isolated neutral Ca–Zn diatomic system, lowest electronic state found, spin-unrestricted | scalar-relativistic CCSD(T) (remark: unlike r2SCAN's) | number of spin-up minus spin-down electrons with the atoms 2.2 Å apart: 0.00 | number of spin-up minus spin-down electrons with the atoms 2.4 Å apart: 0.00
amorphous SiO2 with 4.1 OH per nm², reaction O-H* + InMe3 → O-InMe2* + CH4 (InMe3 = trimethylindium) at a full inhibitor layer of (dimethylamino)trimethylsilane (bound by SiMe3(NMe2) + H* → SiC3H9* + C2H7N; 2.8 per nm²), less one molecule per cell,, 1.45 nm² cell, gas at 10 Pa | transition-state theory on HSE06-D3(BJ)//r²SCAN+rVV10 (remark: not checked against measurements; one patch of a glass that a learned potential made; the slab has a lower form; with estimated vibrations) | common logarithm of the net per-site reaction rate in s⁻¹ at 150 °C, competition from other reactions ignored: -3.0 | common logarithm of the net per-site reaction rate in s⁻¹ at 250 °C, competition from other reactions ignored: -2.8 | common logarithm of the net per-site reaction rate in s⁻¹ at 350 °C, competition from other reactions ignored: -2.6
gaseous Mg(thd)⁻, singlet, anion of: (2,2,6,6-tetramethyl-3,5-heptanedionato)magnesium | ωB97X-D3(BJ) | Mg partial atomic charge (Hirshfeld): -0.41 e | Hirshfeld charge on the 2,2,6,6-tetramethyl-3,5-heptanedionato ligand: -0.58 e
Y-doped layered hexagonal Al0.75Sc0.25N (16.7% of cation sites, layers held flat), stress-free, one quasi-random Al28Sc12Y8N48 cell | r²SCAN+rVV10 | average Bader charge of Al: 2.49 e | average Bader charge of Y: 1.96 e | average Bader charge of Sc: 1.89 e | average Bader charge of N: -2.25 e
self-supporting (112)-cut sheet of tetragonal anatase (I41/amd) TiO2 made up of 6 layers of cations, with 1 NH3 taken up on each face per 29 Å² cell | HSE06 on r²SCAN+rVV10 geometries (remark: not checked against measurements; sensitive to the arrangement of H) | absolute electrostatic potential energy difference between the vacuum regions on either side of the slab: 0.01 eV | ionisation potential shift relative to the clean slab (measured from the bulk valence band maximum, averaged over the two faces): -1.94 eV
Si at the (10-11)[1-210] symmetric tilt grain boundary in hcp Ru, 1.52 solute atoms per nm² | PBEsol (remark: the same calculation in r2SCAN missed its lab check) | strongest-binding-site segregation energy, relative to the most stable site in bulk Ru (negative if bound): -0.84 eV
Cu2O(100) model of the Cu native oxide, with 5.6 bridging OH sites per nm², HfCl4 adsorbed on a full inhibitor layer of ethanol (bound by EtOH + OH* → C2H5O* + H2O; 5.6 per nm²), 1.43 nm² cell, gas at 10 Pa | transition-state theory on HSE06-D3(BJ)//r²SCAN+rVV10 (remark: not checked against measurements; with estimated vibrations) | log10 of the equilibrium fractional coverage by the intact molecule at 250 °C, ignoring reactions: -9.1
cubic tantalum carbide (TaC) (space group Fm-3m), one O atom captured by the C monovacancy, O next to 6 Ta | r²SCAN | O LVM energy (lowest of 3 modes, fixed host): 35 meV | O LVM energy (middle of 3 modes, fixed host): 35 meV | highest of the three localised-mode energies of oxygen (frozen host): 35 meV
monoclinic HfO2 (space group P21/c), vacancy of O, in its lowest form at each charge | DD-r²SCAN (remark: its two charges lie on unlike sites or axes; not checked against measurements) | (0/1+) defect level above the top of the valence band: 4.57 eV | d(E_T − E_V)/dp, +1/0 level: 3 meV/GPa | d[E_C − ε(+1/0)]/dP: 4 meV/GPa
the aqueous equilibrium [Sn(H2PO4)(H2O)4]⁺ ⇌ [Sn(HPO4)(H2O)3] + H2O + H⁺, ligand, in any protonation state: phosphate | LC-ωPBE-D3(BJ)/SMD//B3LYP-D4 with no outer waters and a literature proton hydration energy (remark: the same calculation in ωB97M-V/SMD missed its lab check; the method's mean absolute error on like measurements is 4.1 log units) | pKa (25 °C): -0.1
polar dissociation of an isolated SeCl(NCO) molecule to SeCl⁺ and NCO⁻ by electron impact | CCSD(T)//ωB97X-D3(BJ) (remark: not checked against measurements) | 0 K thermochemical limit for the reaction: 8.24 eV
aqueous cleavage of the Si-F bond of Si(OSiH3)(OH)2-F (a cluster model of fluorinated SiO2) by water, 3 further explicit waters, in pure water, an alternative to the lowest path found, associative path | DLPNO-CCSD(T)/CBS//B3LYP-D4 plus ωB97M-V/SMD solvation (remark: this method missed its lab check) | Δ‡G at 25 °C (greatest increase from the reactants or any preceding local minimum): 86.5 kJ mol⁻¹
perovskite SrTiO3 with 1 Sr replaced by La and 1 Ti by Al in a supercell of 4 formula units, lowest arrangement found, (111) film at -2% biaxial strain, space group P1, pseudocubic axes a ≤ b ≤ c | LDA (remark: not checked against measurements; for one orientation of the dopants) | cell length a: 3.778 Å | b-axis lattice constant: 3.784 Å | unit cell parameter c: 3.816 Å | volume per f.u.: 54.52 Å3 | average M–X–M angle between connected octahedra: 168.7 ° | maximum deviation from 90° of the angles between lattice vectors: 1.5 °
CH2CCH2* + O* → CH2CCH* + OH* step on the (111) surface of Mo | rev-vdW-DF2 (remark: not checked against measurements) | ΔE_r (each adsorbed species calculated separately): -0.17 eV
diamond cubic silicon (space group Fd-3m), point defect O_Si, charge 0, C2v symmetry, local vibrational mode: the highest of 2, an asymmetric Si-O-Si stretch | r²SCAN | ω_harm: 850 1/cm | harmonic vibrational frequency (64-site supercell, single k-point): 834 1/cm | harmonic vibrational frequency with ¹⁸O substituted for ¹⁶O at the defect O atom: 813 1/cm
an isolated pair of neutral Tc and Lu atoms, lowest electronic state found, relative to the separate atoms | scalar-relativistic CCSD(T) (remark: not checked against measurements; less sure, as one determinant describes the pair poorly) | V(r = 1.8 Å): 0.820 eV